When tetragonal CsRbTe in #129 is calculated with PBEsol+D3(BJ)-ATM, the Hill shear modulus is 4.57 GPa, the Hill-averaged Young's modulus is 12.36 GPa, the C11 is 19.92 GPa, the C12 is 11.28 GPa and the C13 is 10.58 GPa. We ran rVV10 on monoclinic CuCN2 in #14 and found that its bulk modulus is 88 GPa. We ran LDA (VWN) on cubic MgZrAuAg in #216 and found that its density of electronic states g(E) within roughly 0.2 eV on either side of the Fermi level is 0.473 states/eV per atom and its mean Fermi velocity ⟨vF⟩ is 4.884 10⁵ m/s. We ran AM05 on cubic NiCu in #221 (remark: without LO-TO splitting) and found that its highest optical phonon frequency at Γ is 277 cm⁻¹. When tetragonal Ga4CO4 in #82 is calculated with r²SCAN, the min. optical phonon freq. at Γ (imag. as negative) is 157.9 cm⁻¹. When tetragonal Ba4CaS5 in #139 is calculated with PET-OMat-S+D3(BJ) (machine-learned potential), the Hill shear modulus is 26.36 GPa, the Hill-averaged Young's modulus is 66.37 GPa, the C11 is 78.88 GPa, the C12 is 42.57 GPa, the C13 is 15.88 GPa and the C33 is 106.1 GPa. We ran MACE-MPA-0 (machine-learned potential) on MgLaPt2Al2 in P-3m1 and found that its cell volume per atom is 20 Å^3/atom. When C15b ZrNi5 is calculated with HSE06, the min. optical phonon freq. at Γ (imag. as negative) is 128.2 cm⁻¹. When monoclinic Zn6Te5S in #8 (-1% biaxial strain in the (001) plane) is calculated with r2SCAN+D3(BJ), the first-shell Te bond distance (max.) is 2.829 Å and the out-of-plane strain ε⊥ for the (001) orientation is 0.649 %. When tetragonal Li2BaSrSb2 in #115 is calculated with SCAN+rVV10, the theoretical lowest direct band-gap energy E_dir is 1.749 eV. When MgPb4Se3S2 in Immm is calculated with r²SCAN, the effective mass of electrons is 0.21 mₑ. We ran r²SCAN on trigonal In2AlN3 in #156 (-1% uniaxial strain along [0001]) and found that its cell volume per atom is 14 Å^3/atom. When hexagonal RuPd5 in #189 (+1.5% uniaxial strain along [11-20]) is calculated with LDA, the density of electronic states g(E) within roughly 0.2 eV on either side of the Fermi level is 1.948 states/eV per atom. When trigonal Zr3S3Se2Te in #156 is calculated with r2SCAN+D3(BJ)+SOC, the cell volume per atom is 25 Å^3/atom. When VRu2Si in Fm-3m (at 5 GPa) is calculated with LAK (remark: not the ground state), the cell volume per atom is 13 Å^3/atom. When Mg2AgInSe4 in I-42m (+0.75% biaxial strain in the (100) plane) is calculated with PET-OMat-S (machine-learned potential), the cell volume per atom is 28 Å^3/atom. We ran PET-OMAD-S (machine-learned potential) on tetragonal BaMg3La2 in #123 (-4.5% uniaxial strain along [110], other dimensions held) and found that its strain energy is 11.62 meV/atom and its uniaxial stress σ (positive in tension) is -2.613 GPa. When rhombohedral Sn3Ge2SiN8 in #160 (at 6 GPa) is calculated with optPBE-vdW, the cell volume per atom is 11 Å^3/atom. We ran PET-OMat-S (machine-learned potential) on monoclinic LaAlPAs in #8 and found that its E_f is -0.8 eV per atom. We ran PBEsol on monoclinic Lu4O4HF3 in #6 and found that its isotropic aggregate VS is 2.631 km/s and its Debye temperature from elastic constants is 381.0 K. When gamma-Mg2GeO4 (-2% biaxial strain in the (001) plane) is calculated with LDA, the theoretical lowest direct band-gap energy E_dir is 3.613 eV. Experiment gives Mg2GeO4 (spinel, Fd-3m) an optical gap of 5.1 eV (film, spectroscopic ellipsometry). We ran LDA on trigonal AgCuCl6 in #149 and found that its E_f is -0.5 eV per atom. We ran HSE06 on cubic Ba2SrSc in #216 and found that its bulk modulus is 14 GPa. When hexagonal MgGa5 in #189 is calculated with HSE06 (remark: doubtful: it includes the strain energy of another functional's geometry), the E_f is 0.0 eV per atom.